compound & symmetry & system & theory & result \\
\hline
Al$_2$MoO$_5$ & P2$_1$/c, #14 & - & PET-MAD, harmonic, on a structure that the potential relaxed and DFT didn't & lowest optical phonon at Γ (negative if imaginary) by a learned potential 72 cm⁻¹; highest phonon at Γ without the LO shift by a learned potential 866 cm⁻¹; lowest phonon among the waves that double the cell (negative if imaginary) by a learned potential 36 cm⁻¹; most imaginary phonon (negative, or 0 if there is none) by a learned potential 0 cm⁻¹; top of the phonon spectrum by a learned potential 866 cm⁻¹; mean phonon frequency by a learned potential 438 cm⁻¹ \\
BaBiSnF$_7$ & Pca2$_1$, #29 & - & r2SCAN & magnetic moment 0.0 μB/atom \\
Be3SiB2 & P31 & - & r2SCAN & magnetic moment 0.0 μB/atom \\
Ti$_{11}$B$_{18}$C$_2$ & R$\bar{3}$m, #166 & - & r2SCAN & shear modulus 256.2 GPa; Young's modulus 578 GPa \\
Fe$_2$O(SO$_4$)$_2$·8H$_2$O & P$\bar{1}$, #2 & - & r2SCAN+U+rVV10 & formation energy -1.3 eV/atom \\
Cs$_2$SiP$_2$ (010) & Ibam, #72 & - & r2SCAN & surface energy 0.1 J/m2 \\
V6SbP & F4132 & double counting: fixed, bands: r2scan, kelvin: 600 & r2SCAN+DMFT at 600 K with a fixed double counting & magnetic ions' share of the states at the poorer edge of the gap by DMFT, taken as 0 if there is no gap or a wide band sets it 0.00 % \\
zinc tetraphosphide (ZnP$_4$) & P2$_1$/c, #14 & - & LAK & bulk modulus 57 GPa \\
Ca$_2$MnOsO$_6$ & P2$_1$/c, #14 & - & r2SCAN+U & largest atomic moment 3.36 μB; magnetisation 0.00 T; lead of parallel spins over the best other order -95 meV per magnetic atom \\
In$_{10}$C$_{21}$ & P$\bar{3}$, #147 & nonmagnetic calculation & r2SCAN+rVV10 & volume 15 Å³/atom \\
FeGeS$_2$ & P2$_1$/m, #11 & - & r2SCAN+rVV10 & density 4.05 g/cm³; energy above competing phases 105 meV/atom; cohesive energy 4.11 eV/atom \\
sodium beryllate (Na$_2$BeO$_2$) & C2/m, #12 & - & r2SCAN & density 2.18 g/cm³; energy above competing phases 38 meV/atom; cohesive energy 4.36 eV/atom \\
Y$_2$Ga$_4$Ge$_3$ & Cm, #8 & nonmagnetic calculation & r2SCAN & density 6.17 g/cm³; cohesive energy 3.98 eV/atom; states at Fermi level 0.263 per eV per atom \\
In(NH$_3$)F$_3$ & R3c, #161 & - & r2SCAN & density 4.33 g/cm³; cohesive energy 3.73 eV/atom \\
cobalt ferrite (CoFe$_2$O$_4$) & Imma, #74 & - & the RPA on the spins' coupling (on r2SCAN+U's orbitals) & lead of parallel spins by the RPA -204 meV per magnetic atom \\
vanadium(II) sulfide (VS) & P6$_3$/mmc, #194 & - & PBEsol+DMFT at 600 K, paramagnetic & largest instantaneous local moment along one axis by DMFT 2.96 μB; paramagnet's largest lasting local moment along one axis by DMFT 2.79 μB; gap of the paramagnet by DMFT 0.5 eV \\
Cr$_2$Mo$_4$O$_9$ & Pbcn, #60 & - & r2SCAN+U & shear modulus 82 GPa; Young's modulus 218 GPa \\
stannite copper cadmium tin selenide & - & - & HSE06 with spin-orbit coupling & excess of the least direct gap over the band gap by HSE06 with spin-orbit coupling 0.00 eV; narrowing of HSE06's band gap by spin-orbit coupling 0.07 eV \\
InNb3O6 & P1 & - & r2SCAN & computed least direct gap 1.18 eV \\
ordered Sr$_{0.5}$Ca$_{1.5}$PbSnPo$_3$Te (100) & Fmmm, #69 & - & r2SCAN+rVV10 & surface energy 0.5 J/m2 \\
Pb$_3$O$_2$ & Pmmn, #59 & - & r2SCAN+rVV10 & magnetic moment 0.0 μB/atom \\
Fe$_6$Zn & R$\bar{3}$m, #166 & - & r2SCAN & formation energy 0.1 eV/atom \\
ordered Sc$_{0.75}$Al$_{0.25}$N & Cmc2$_1$, #36 & - & r2SCAN & magnetic moment 0.0 μB/atom \\
Sc$_6$ReAs$_2$ & P$\bar{6}$2m, #189 & - & r2SCAN & volume 20 Å³/atom \\
HgNiSe$_2$ & I2$_1$2$_1$2$_1$, #24 & - & r2SCAN+rVV10 & largest atomic moment 1.00 μB; magnetisation 0.00 T; size of the spin polarisation at Fermi level 0.00 %; lead of parallel spins over the best other order -54 meV per magnetic atom \\
LaTa$_2$NbN$_6$ & P2$_1$2$_1$2$_1$, #19 & - & r2SCAN & formation energy -1.3 eV/atom \\
BaNb$_2$Co$_2$As$_4$ & P$\bar{6}$m2, #187 & - & r2SCAN & formation energy -0.6 eV/atom \\
BiRh$_3$S$_6$ & P6$_3$/m, #176 & - & r2SCAN+rVV10 & density 6.43 g/cm³; energy above competing phases 213 meV/atom; cohesive energy 4.23 eV/atom \\
Y$_6$B & Cmcm, #63 & - & r2SCAN & magnetic moment 0.0 μB/atom \\
AgBi2Te4 & P-3m1 & - & r2SCAN+rVV10 & volume 32 Å³/atom \\
BiOsTcO$_6$ & P$\bar{3}$1c, #163 & - & r2SCAN & density 8.38 g/cm³; energy above competing phases 37 meV/atom; cohesive energy 5.09 eV/atom \\
Ga4Si & P63/mmc & - & r2SCAN & volume 21 Å³/atom \\